First-principles data

According to EAM (force field), Ag2Cu4Pt (Imm2) (ε_[100] = +1.2%, uniaxial) (remark: doubtful: it relaxed to a cell whose proportions differ from the given one's by over 8%) has a uniaxial stress σ (positive in tension) of -0.198 GPa.